We ran r2SCAN on HSE06 geometries on Zr on Hf's site next to interstitial N in monoclinic HfO2 [P21/c] (charge +2, spin 1/2, about C1 symmetry, nucleus: N with 2 O at 1.35 to 1.36 Å, 1 Zr at 2.40 Å and 3 Hf at 2.59 to 2.93 Å, part of the defect and with the most spin) (remark: in a test radical the isotropic part was over 25% off the all-electron value) and found that its ¹⁴N isotropic hyperfine coupling constant is 62.3 MHz and its dipolar hyperfine coupling T of ¹⁴N (A∥ = A_iso + 2T) is 42.9 MHz.